Calculated properties

When a single Cr adatom on F-terminated Si(111) (one F per surface Si atom) is calculated with r2SCAN+rVV10 (remark: an idealized termination), the d_min(adatom–F) at the saddle point of the lowest-energy hopping path is 2.11 Å, the hTS of the easiest hop (zero at the clean surface's outermost atom) is 0.17 Å and the magnitude of the adatom's Hirshfeld magnetic moment (spin only) at the easiest hop's transition state is 4.47 Bohr magnetons.